DFT results

[HSE] α-Al2O3, carbon–zirconium defect pair (CO–ZrAl), lowest formation energy configuration for each q (remark: the supercell may bias an open shell's anisotropy; not checked against measurements): strain derivative of the formation energy in charge state 0 under tensile biaxial strain in the (001) plane = -425 meV/%, strain derivative of the defect formation energy for uniaxial stress along [100] (tensile strain positive), charge state 0, minimum over defect orientations = -157 meV/%, maximum ∂E_form/∂ε over orientations, uniaxial tension along [100] with lateral relaxation, charge state 0 = -140 meV/%